## ordered WSe1.5S0.5 in No. 8, two-dimensional (2D) nanosheet, 1 layer
r2SCAN results
average electron effective mass: 0.35 m0

## 2H-WSSe
r2SCAN+rVV10 results
average electron effective mass: 0.46 m0

## gamma-gallium monoselenide in No. 160, two-dimensional (2D) nanosheet, 3 layers
PBE+D3(BJ) results
average electron effective mass: 0.13 m0

## ZnCdIn4O8 in F-43m
WC results
average electron effective mass: 0.17 m0